DFT results

BiCrSnO6 (P42nm) by HSE06 => calculated least direct gap 1.88 eV, calculated band gap with spin-orbit coupling 1.91 eV
Eu2(CO3)3 (C2) by HSE06 => calculated least direct gap 3.11 eV
FrNa2Bi (Pmmn) by HSE06 => calculated least direct gap 0.24 eV, calculated band gap with spin-orbit coupling 0.00 eV
ZrGeTeSe3 (Cmc21) by HSE06 => calculated least direct gap 1.41 eV, calculated band gap with spin-orbit coupling 1.25 eV, calculated least direct gap with spin-orbit coupling 1.34 eV
V4O3F9 (P1) by r²SCAN+U => calculated least direct gap 0.97 eV
Ag2CuRhO4 (P2/m) by HSE06 => calculated least direct gap 1.04 eV
C12H8MnN2Se3Sn (P-1) by r²SCAN+rVV10 => calculated least direct gap 1.28 eV, calculated band gap with spin-orbit coupling 1.26 eV
GaAsO3 (R3m) by HSE06 => calculated least direct gap 5.34 eV, calculated band gap with spin-orbit coupling 4.42 eV